Crystal, System, Theory, Remark, Initial-state O 1s binding-energy shift (relative to its element's mean in the defect-free film) [eV], Initial-state O 1s binding-energy shift (relative to the same atom without the defect) [eV]
amorphous In-Ga oxide (In:Ga = 2:1), "O atom (bonded to 3 In; 3.88 Å from the defect) at interstitial H (charge +1; as a hydroxyl; nearest metals In at 2.5 Å, In at 2.5 Å, In at 2.6 Å, In at 2.9 Å and Ga at 3.0 Å)", DFT-r2SCAN, "not checked against measurements; a learned potential made the glass; without the cell's charged background, about 0.2 eV higher per unit of positive charge; with the core hole its sign may differ", -0.43, -0.03